{"compound": "pristine TiN(100)", "system": "reaction [C2H5S]* + Ru(EtCp)2 → EtCp* + [C2H5S]Ru(EtCp) (Ru(EtCp)2 = bis(ethylcyclopentadienyl)ruthenium) at a full inhibitor layer of diethyl disulfide (bound by Et2S2 → 2 C2H5S*; 2.8 per nm²), 1.78 nm² supercell", "method": "optB88-vdW//r2SCAN+rVV10", "remark": "not checked against measurements; from a constrained structure, not a true saddle; its electronic state is in doubt", "activation energy from the adsorbed state [eV]": 5.28}